Calculated properties

When Ti3NbO8 in #186 is calculated with optB86b-vdW (remark: doubtful), the density of states within about 0.4 eV of the Fermi level is 0.317 states/eV per atom.
We ran vdW-DF-cx on NaAu2 in Fd-3m and found that its density of states within about 0.2 eV of the Fermi level is 0.232 states/eV per atom.